{"compound": "Ti2FeIr2PdGa2", "space_group": "P-4m2", "method": "BLYP", "calculated E_g [eV]": 0.00}
{"compound": "Nb₃TaC₃", "space_group": "Cmcm", "method": "DFT-PBEsol", "calculated E_g [eV]": 0.00}
{"compound": "CrSeI", "space_group": "P21/m", "method": "DFT (LDA)", "calculated E_g [eV]": 0.49}
{"compound": "HfGaAl", "space_group": "P4/nmm", "system": "(100) surface, 5.8 Å film", "method": "r2SCAN+SOC", "calculated E_g [eV]": 0.00}
{"compound": "Sb4STe5", "space_group": "Cm", "system": "sheet, 1 layer", "method": "DFT (LDA)", "calculated E_g [eV]": 0.67}
{"compound": "Ag₂CdSiS₃Se", "space_group": "Cm", "system": "(010) facet, 7.8 Å film", "method": "hybrid DFT (HSE06)", "calculated E_g [eV]": 2.48}
{"compound": "TlCdInBr₆", "system": "(112̄0)-oriented slab, about 10 Å thick, with Cl for the outermost Br", "method": "hybrid DFT (HSE06)", "calculated E_g [eV]": 4.01}
{"compound": "low-cristobalite AlPO4", "space_group": "C2221", "system": "(110) surface, 10.2 Å film", "method": "DFT (r2SCAN)", "calculated E_g [eV]": 5.98, "lab value": "bulk AlPO4 (phase not stated): optical gap = 8.1 eV"}
{"compound": "Fr₂TlAlF₆", "space_group": "Fm3̄m", "system": "(110) facet, 6.4 Å film", "method": "DFT (r2SCAN)", "calculated E_g [eV]": 5.57}
{"compound": "Y₃ScIn₄", "space_group": "P4/mmm", "system": "(110) facet, 7.7 Å film", "method": "HSE12s", "calculated E_g [eV]": 0.00}
{"compound": "GaBAs₂", "space_group": "P3m1", "system": "(112̄0) facet, 3.7 Å film", "method": "DFT-PBEsol", "calculated E_g [eV]": 1.16}
{"compound": "Pt2Au", "space_group": "I4/mmm", "system": "(100) surface, 4.2 Å film", "method": "DFT (r2SCAN)", "calculated E_g [eV]": 0.00}
{"compound": "Ti₃VAl₂N₂", "space_group": "P3m1", "method": "hybrid DFT (HSE06)", "calculated E_g [eV]": 0.00}
{"compound": "TeOS", "space_group": "P2₁/m", "method": "HSE06+D3", "calculated E_g [eV]": 2.51}
{"compound": "Mg₂Cd₄Se₃S₂Te", "space_group": "Cm", "method": "hybrid DFT (HSE06)", "calculated E_g [eV]": 1.89}
{"compound": "Zr4AsS5", "space_group": "C2/m", "method": "hybrid DFT (HSE06)", "calculated E_g [eV]": 0.00}
{"compound": "Ti₂Cu₃Si", "space_group": "P6₃/mmc", "system": "(101̄0) facet, 4.2 Å film", "method": "HSEsol", "calculated E_g [eV]": 0.00}
{"compound": "HfSTe", "space_group": "P2/m", "method": "HSE06+D3(BJ)", "calculated E_g [eV]": 0.00}
{"compound": "Ta2NbP", "space_group": "Cmcm", "method": "DFT (r2SCAN)", "calculated E_g [eV]": 0.00}
{"compound": "Pt", "space_group": "P6₃/mmc", "method": "TM", "calculated E_g [eV]": 0.00, "lab value": "Pt (phase not stated): band gap = 0 eV (a metal, no gap)"}
{"compound": "CdHgZn₃S₅", "space_group": "Pm", "method": "M06-SX", "calculated E_g [eV]": 2.24}
{"compound": "Y₃LuW₄N₁₂", "space_group": "C2", "method": "hybrid DFT (HSE06)", "calculated E_g [eV]": 3.32}
{"compound": "Mo₃WS₈", "space_group": "Imm2", "method": "HSE06+D3(BJ)", "calculated E_g [eV]": 1.41}
{"compound": "Pd₂NiTe₂", "space_group": "Ibam", "system": "(010) facet, 22.5 Å film", "method": "hybrid DFT (HSE06)", "calculated E_g [eV]": 0.00}